{"formula": "MnGe2O6", "sg": "P42/mnm", "xc": "r2SCAN+U", "V/N [Å³ per atom]": 9.3}
{"formula": "copper indium gallium selenide (Cu3In2GaSe6)", "sg": "C2", "xc": "HSE06", "V/N [Å³ per atom]": 23.9}
{"formula": "lithium mercury tin telluride (Li2HgSnTe4)", "sg": "I-42m", "xc": "r2SCAN+rVV10", "V/N [Å³ per atom]": 32.2}
{"formula": "radium copper zinc fluoride (RaCuZnF7)", "sg": "P21/c", "xc": "r2SCAN+U", "V/N [Å³ per atom]": 13.3}